ordered GaAs0.25Sb0.75 (I-42m) by PBEsol → formation energy -0.17 eV atom⁻¹
CoVTa (P4/nbm) by HSE06 (remark: doubtful: it includes the strain energy of another functional's geometry) → formation energy 0.09 eV atom⁻¹
In4Ga2Sb3As3 (P-4m2) by HSE06 (remark: doubtful: it includes the strain energy of another functional's geometry) → formation energy -0.27 eV atom⁻¹
La4Pt2Pd2As3P (C2) by PBEsol → formation energy -1.31 eV atom⁻¹
Cs2Te5 (C2/m) by r²SCAN → formation energy -0.69 eV atom⁻¹
Tl2LaAcTe3Se (C2/m), Cm ordered phase, 42% dissimilar pairs by HSE06 → formation energy -1.40 eV atom⁻¹
C6H12N2Te4 (P-1) by PBEsol+D3(BJ) → formation energy 0.03 eV atom⁻¹
BaAu3Ni2 (P6/mmm) by vdW-DF-cx → formation energy -0.24 eV atom⁻¹
BAlPSb (I212121) by r²SCAN → formation energy -0.01 eV atom⁻¹
CdAg2GeSe3Te (Cm) by PBEsol → formation energy -0.21 eV atom⁻¹
RhCsSe2 (R-3m) by LDA → formation energy -0.79 eV atom⁻¹
Co14PtFe (Amm2) by r²SCAN → formation energy -0.03 eV atom⁻¹
Sn3AlY12 (P4/mmm) by SevenNet-0 (machine-learned potential) → formation energy -0.39 eV atom⁻¹
In3Rh4Sc (Pmmm) by r²SCAN → formation energy -0.71 eV atom⁻¹
GeTeS4 (P2/m) by r2SCAN+D3(BJ) → formation energy -0.12 eV atom⁻¹
LuCoPb (P63/mmc) by r2SCAN-L (remark: doubtful: it includes the strain energy of another functional's geometry) → formation energy -0.10 eV atom⁻¹
GeSb2Te4 (I-4m2) by PBEsol → formation energy -0.01 eV atom⁻¹; vs measured: GeSb2Te4 (phase not stated): formation enthalpy -92 kJ/mol, or -0.136 eV/atom
IrFeMn4Ta2 (Pm) by PBEsol (remark: not the ground state) → formation energy -0.10 eV atom⁻¹
CoYGe (P63/mmc) by r²SCAN (remark: doubtful: it relaxed to a cell whose proportions differ from the given one's by over 8%) → formation energy -0.55 eV atom⁻¹
Ni9FeMn2 (P-3m1) by rVV10 (remark: doubtful: it includes the strain energy of another functional's geometry) → formation energy -0.09 eV atom⁻¹
Ti3Te4 (R-3m) by rev-vdW-DF2 → formation energy -0.53 eV atom⁻¹
Pd4Ni (R-3m), spins ferromagnetic by PBEsol → formation energy 0.03 eV atom⁻¹
ordered Ti0.25Zr0.75Co (Pmmm) by PBEsol → formation energy -0.32 eV atom⁻¹
IrFePt6 (P-3m1) by MACE-MPA-0 (machine-learned potential) → formation energy -0.03 eV atom⁻¹
CrHf3Se8 (P-3m1) by TM (remark: doubtful: it includes the strain energy of another functional's geometry) → formation energy -1.13 eV atom⁻¹
MgHg8 (I4/mmm) by HSE06 → formation energy -0.02 eV atom⁻¹
NiCa2N2 (C2/m) by PBEsol → formation energy -0.70 eV atom⁻¹
TaBaO3 (P63/mmc) by r²SCAN → formation energy -3.13 eV atom⁻¹
Zn5Mg2O7 (Imm2), Imm2 ordered phase, 48% dissimilar pairs by r²SCAN → formation energy -2.01 eV atom⁻¹
Ag9Zn (Pmmm) by LDA (remark: doubtful: it includes the strain energy of another functional's geometry) → formation energy 0.02 eV atom⁻¹
HfCs2ClBr5 (I4mm) by PET-MAD-S 1.6 (machine-learned potential) → formation energy -2.10 eV atom⁻¹
SnCa2Sr4GeS8 (C2/m) by PET-OMat-S (machine-learned potential) → formation energy -1.66 eV atom⁻¹